Within r²SCAN+rVV10, hexafluoroacetylacetone (enol) adsorbed on bare W(110) (adsorbed as the whole molecule, 0.88 per square nanometre) is found to have a shortest bond from adsorbate C to surface W of 2.18 Å, a shortest bond from adsorbate F to surface W of 2.52 Å, a shortest bond from adsorbate O to surface W of 2.00 Å, a largest change in C-O bond length on adsorption of 0.178 Å, a largest change in C-C bond length on adsorption of 0.115 Å and a largest change in C-F bond length on adsorption of 0.053 Å.